First-principles data

* dehydrated amorphous SiO2 surface exposing strained silicon atoms and bearing 1.4 free OH groups per square nanometer, O atom (bonded to C, and to Si of the surface) of intact adsorbed tBuCOOH, coverage 0.69 per nm²: HSE06 ΔSCF on r2SCAN+rVV10 geometries (remark: its lab check passed, but had no case like this; one small patch, and a learned potential made the glass; the surface is metastable, as it has a lower form; at best metastable, as a reacted form is lower) O 1s core-level binding energy (CLBE, from the surface's pre-adsorption vacuum level, aligned to one measured peak) 539.75 eV, O 1s chemical shift referenced to the substrate's own O 1s line 1.59 eV